Computed values

compound & space group & system & functional & remark & result \\
\hline
AlBrCl₃ adsorbed on the Al/Sc-terminated Al₃Sc(111) surface & - & - & r2SCAN+rVV10//rev-vdW-DF2 & the same calculation in rev-vdW-DF2 missed its lab check & E_f (vs. Al(s), HBr(g), HCl(g), H₂(g)) -6.20 eV \\
gaseous InH3(NHMe2) & - & name: (dimethylamine)trihydridoindium & B2GP-PLYP-D3(BJ)//ωB97X-D3(BJ) & not checked against measurements; the ion is at best metastable & vertical electron detachment energy of the weakly bound anionic fragment complex 1.39 eV \\
cubic Au (gold) & Fm3̄m, no. 225 & impurity-diffusion jump of one chromium atom into a neighboring gold vacancy, jump vector (0, 0.5, 0.5) in fractional coordinates, jump length 2.92 Å & PBEsol + a wind-force scattering model & the same calculation in r2SCAN missed its lab check & electron-wind coefficient K = Z*_wind ρ for current along the jump (negative for a push along the electron flow) -83 uOhm cm \\
a-SiO₂ with 4.1 OH/nm² & - & reaction O-H* + (O)2Al(OiPr)* → (O)3Al* + iPrOH (later ligand exchange; following O-H* + AlMe2(OiPr) → O-AlMe(OiPr)* + CH4 and then O-H* + O-AlMe(OiPr)* → (O)2Al(OiPr)* + CH4; the grafted Al is bonded to two O, one OH and one Si of the surface), lateral cell area of 1.45 nm² & r2SCAN+rVV10 & not checked against measurements; one patch of a glass that a learned potential made & reaction energy to the separated products 2.49 eV; reaction energy including product desorption, at the best site found 2.43 eV; reaction energy, final state = products on the surface before desorption 0.17 eV; ΔE_des of the gaseous product 2.32 eV \\
gaseous Zn(SMe) & - & name: (methanethiolato)zinc & binary-encounter-Bethe (BEB) theory on Hartree-Fock orbitals with an ωB97M-V threshold & not checked against measurements & electron-impact ionisation rate coefficient for Maxwellian electrons at kT = 2 eV 7.5e-16 m³/s; electron-impact ionisation rate coefficient for Maxwellian electrons at kT = 3 eV 4.4e-15 m³/s; electron-impact ionisation rate coefficient for Maxwellian electrons at kT = 5 eV 2.1e-14 m³/s; electron-impact ionisation rate coefficient for Maxwellian electrons at kT = 10 eV 8.8e-14 m³/s \\
the transition state of the gas-phase abstraction Si(CH3)3(N(CH3)2) + H → Si(CH3)3(N(CH2)(CH3)) + H2 & - & doublet path & ωB97X-D3(BJ) & - & absolute frequency of the imaginary mode 1120 cm^-1; net Hirshfeld charge on the first reactant moiety 0.07 e; sum of atomic spin populations over the first reactant 0.49 \\
amorphous hydrogenated silicon-rich nitride (SiN:H) with 13 atomic percent hydrogen (simulation cell Si₅₂N₅₆H₁₆) & - & reaction Si-N + HF → Si-F + H-N of one molecule with one Si-N bond, one scissile bond of 1.85 Å selected for a low-lying transition state, with 4 N around the target Si and 3 Si around the leaving N, whose other bonds are at 110° and 131° to it & r2SCAN+rVV10 & the glass is a bond-switching model; the molecule splits at another bond first & zero-point energy correction to the reaction energy (relative to the free gas and the empty glass) 0.15 eV \\
the gas-phase dissociative electron attachment e⁻ + HfCp(OMe) → HfCp + OCH3⁻ & - & - & ωB97M-V//ωB97X-D3(BJ) & not checked against measurements; spin-contaminated & thermochemical threshold Eth(0 K) 3.80 eV \\
fcc Cu Σ9 (221)[11̄0] symmetrical tilt grain boundary with Ta impurity & - & one segregated atom for every 0.77 nm² of boundary & GGA-PBEsol & only its sign in r2SCAN was checked against measurements & Δ(2γ_int) per solute atom in the Rice-Wang model, solute at its most stable site on either fracture surface (negative = embrittling) 0.01 eV \\
reaction RuCp(CO)* → Ru(CO)* + (Cp)* on Ru(0001) & - & - & rev-vdW-DF2 & this method missed its lab check; close to its periodic image, so may depend on the cell's size; DFT didn't follow the whole path & barrier height from the adsorbed reactant to the transition state 0.68 eV \\
the gas-phase reaction Hf(NHMe)(OMe)3 → HfH(OMe)3 + HN=CH2 & - & - & transition-state theory on r2SCAN-D4//PBE0-D3(BJ) & not checked against measurements; the saddle lies below the separated products & lg(k∞/s⁻¹) at T = 200 °C -7.4; lg(k∞/s⁻¹) at T = 300 °C -3.9; lg(k∞/s⁻¹) at T = 400 °C -1.4 \\
isolated neutral Ti–Au atom pair & - & energy: CM frame, scattering: classical, potential: repulsive part, state: lowest found & scalar-relativistic CCSD(T) & not checked against measurements & MTCS at 100 eV 4.36 Å² \\